Calculated properties

At the r²SCAN level, the Ca-Mg-In compound CaMg2In in No. 216 (remark: metallic, and in good metals electrons carry most of the heat) shows a K/μ of 1.63, a compressional wave velocity of 4.54 km/s, a transverse acoustic velocity of 2.64 km/s, a Debye-averaged speed of sound of 2.93 km/s, a Debye temperature TD of 299 K and a glass limit of κ_lat of 0.64 W m⁻¹ K⁻¹.